Q: What does SevenNet-l3i5 (machine-learned potential) give for Zr2Ni2GaSb (space group No. 122)?
A: The K0 is 124 GPa.

Task: estimate the DFT-HSE06 result for the (100) facet of SrAu2ZnSn (space group No. 119) (film thickness 8.8 Å).
Answer: mean density of states in a window of roughly ±0.2 eV centred on EF 0.345 states/eV per atom

Task: estimate the DFT-r2SCAN result for Si substituting for O (site 2 of 5) in β-MgMoO4 (space group C2/m) (1 in 32) (remark: doubtful: two programs disagree under PBEsol).
Answer: largest on-site spin moment 0.425 μ_B

Q: What does DFT-r2SCAN give for sulfur incorporated on the phosphorus sublattice (S_P) (site 5 of 5) in Al6P5Sb (space group No. 156) (1 out of 15)?
A: The unit-cell edge length a is 3.945 angstrom, the lattice parameter c is 19.36 angstrom, the mean dopant–neighbour distance over the 4 closest atoms is 2.448 angstrom and the ΔV_atom/V_atom is -0.340 %.

Q: What does HSE12 give for a neutral native copper interstitial (Cu_i) in LaCu2Zn2 (space group No. 139) (25-atom host supercell)?
A: The mean density of states in a window of roughly ±0.4 eV centred on EF is 0.455 states/eV per atom.

Task: estimate the DFT-r2SCAN result for neutral boron in an interstitial position (B_i) in BaNi2Ga2 (space group No. 139) (25-atom host supercell).
Answer: mean density of states in a window of roughly ±0.4 eV centred on EF 0.597 states/eV per atom

Q: What does WC give for ZrTi6Ge4 (space group No. 166) (remark: doubtful: it includes the strain energy of another functional's geometry)?
A: The ΔEf is -0.67 eV per atom.

Task: estimate the SevenNet-0 (machine-learned potential) result for CoNi3Cu3 (space group R3m).
Answer: K0 181 GPa

Q: What does DFT-r2SCAN give for the (110) facet of RuCoGa2 (space group No. 225) (film thickness 8.3 Å)?
A: The work function is 4.81 eV.

Task: estimate the DFT-r2SCAN result for the (001) facet of RuRh2 (space group No. 139) (film thickness 11.3 Å).
Answer: work function 4.74 eV

Task: estimate the BLYP result for iodine incorporated on the tellurium sublattice (I_Te) (site 2 of 2) in Nb2Te (space group No. 12) (1 out of 12) (remark: doubtful: it includes the strain energy of another functional's geometry).
Answer: energy of substitution 0.97 eV

Task: estimate the PET-MAD-S 1.6 (machine-learned potential) result for Mg2Cd2SeTe3 (space group No. 6).
Answer: Hill-averaged shear modulus GH 12.59 GPa, aggregate Young's modulus Y (VRH) 34.08 GPa, Hill-averaged Poisson ratio 0.353, longitudinal sound velocity vl (polycrystalline) 3.441 km/s, shear sound speed (polycrystalline) 1.641 km/s and elastic Debye temperature θD 172.0 K